Calculated properties

We ran RPBE//r2SCAN+rVV10 on a rearranged, initially bare m-HfO2(001) slab with O replaced at an areal density of 0.9 nm⁻² by 2 F per O (1.05 nm² cell) (remark: a rebuilt layer, which a real surface needn't reach) and found that its ΔE_vac vs. the unmodified surface (referenced to the potential deep in the slab) is -0.07 eV.

We ran rev-vdW-DF2//r2SCAN+rVV10 on Si(100) slab with Cl surface coverage of 13.5 atoms per square nanometre, built from the bare p(2×2) surface with buckled dimers (1.18 nm² cell) (remark: a rebuilt layer, which a real surface needn't reach; r2SCAN+rVV10 missed its lab check on level shifts) and found that its ΔE_vac vs. the unmodified surface (referenced to the potential deep in the slab) is 0.73 eV.